- In₄P₃As in Pmm2: PET-MAD-S 1.6 (machine-learned potential) (remark: without LO-TO splitting) top zone-centre optical mode 326 cm^-1
- Mn₂HgSn intermetallic in Pmmm, (100) biaxial strain, ε∥ = +4.5%, ε⊥ = 0: DFT (PBE) (remark: doubtful) E_strained − E_unstrained 31.62 meV/atom
- Sr₂LaNi₄O₈ (strontium lanthanum nickel oxide) in Amm2: DFT (r2SCAN) magnetic moment per atom 0.23 μB per atom
- WMoN₂ (tungsten molybdenum nitride) in P3m1, (0001) biaxial strain, ε∥ = +1.5%, ε⊥ = 0: DFT (LDA) (remark: doubtful) E_strained − E_unstrained 11.47 meV/atom
- cubic perovskite SrCoO3 in Pm-3m: DFT (PBEsol) DOS within ~0.2 eV of EF 0.634 states/eV per atom, near-EF spin polarization -74.09 %, maximum site-projected spin moment 1.837 Bohr magnetons; vs expt.: ordered moment = 2.1 μB (cubic perovskite, polycrystal, for Co, electrochemical synthesis)
- CuZr in Cm, +1.2% biaxial strain in the (100) plane: DFT (PBEsol) mean atomic volume 17.0 Å³/atom
- Ni₄AlSi (nickel aluminum silicide) in P6̄m2: DFT (PBE) ΔEf -0.48 eV atom⁻¹
- CoCu3 in Cmmm, +2% uniaxial strain along [100]: BLYP DOS within ~0.2 eV of EF 0.671 states/eV per atom, ⟨vF⟩ 3.463 10⁵ m/s, near-EF spin polarization -51.48 %, maximum site-projected spin moment 1.334 Bohr magnetons